DFT results

PBEsol gives the (001) surface plane of tetragonal RuIn3 (#136) (slab thickness = 7.2 Å) a surface energy of 1.47 J/m2.

HSE06 gives a (110) film of InSb (about 9 Å thick, with P for the outermost Sb) a calculated band gap of 0.97 eV.

LDA predicts that a neutral oxygen vacancy (next to 2 Ir and 1 Rh) in orthorhombic RhIrO4 (#65) (supercell size: 24 atoms) has a density of states within about 0.4 eV of the Fermi level of 0.459 states/eV per atom.

PBE predicts that the (010) surface plane of orthorhombic Mo2C (#60) (slab thickness = 9.1 Å) has a work function of 4.14 eV. In experiments on Mo2C (phase not stated), the work function is 4.74 eV.

PBE+SOC gives a 2D sheet of BiSc3Se2Te2S2 (remark: doubtful: it includes the strain energy of another functional's geometry) an energy of formation of -1.20 eV/atom.

PBE+D3(BJ) predicts that a 2D sheet of β-Nb3Br8 (N = 2 layers) has an ionization energy of 4.49 eV.

PBEsol gives the (0001) surface of Pt2Bi3Sb (R-3) (11.9 Å film) a density of states within about 0.2 eV of the Fermi level of 0.613 states/eV per atom.

MACE-MPA-0 (machine-learned potential) gives the (11-20) surface plane of trigonal ordered CuIn0.5Al0.5O2 (#164) (slab thickness = 4.7 Å) a surface energy of 0.89 J/m2.